Simulation summary

formula	symmetry	system	method	remark	result
a-Al2O3 with an OH site density of 7.2 sites/nm²	-	bis(tert-butylimido)bis(dimethylamido)molybdenum adsorbed on a full inhibitor layer of bis(dimethylamino)dimethylsilane (bound by SiMe2(NMe2)2 + H* → SiC4H12N* + C2H7N; 1.8 per nm²), less one molecule per cell,, 1.11 nm² supercell, gas pressure 10 Pa	transition-state theory on rev-vdW-DF2//r2SCAN+rVV10	not checked against measurements; crowded by its periodic images; it binds more strongly between the inhibitors; one patch of a glass that a learned potential made; rates may be too high at low temperature; the slab has a lower form; with estimated vibrations	log10(θ) at adsorption-desorption equilibrium for the intact molecule, 250 °C, reactions ignored -6.1
zinc telluride (ZnTe)	F-43m	tellurium-site sulfur	r2SCAN+rVV10 with HSE06 band edges	-	single stable charge state of the dopant 0.00 e
random bcc W0.75V0.25 at a shear displacement of b/2 on the (110) plane (b = 1/2[1-11])	-	neglecting segregation	DFT (r2SCAN)	rough	normal displacement across the fault (positive for expansion) 0.18 Å
dehydrated amorphous SiO2 with strained, exposed Si sites and 1.4 free OH/nm²	-	surface O atom (bonded to Si, and to Si of the adsorbate; 0.8 Å below the adsorbate-free surface's top heavy atom) beside reacted SiCl4 (split into Cl3Si (on O) and Cl (on Si)), at a coverage of 0.69/nm²	r2SCAN ΔSCF on r2SCAN+rVV10 geometries	its lab check passed, but had no case like this; one small patch, and a learned potential made the glass; the surface is metastable, as it has a lower form; other products may be lower	O 1s core-level binding energy (CLBE, from the surface's pre-adsorption vacuum level, aligned to one measured peak) 538.33 eV; O 1s BE shift from the substrate signal 0.17 eV; initial-state contribution to the O 1s core-level shift relative to the substrate peak 0.30 eV; O 1s core-level shift from the substrate line (final-state part only) -0.13 eV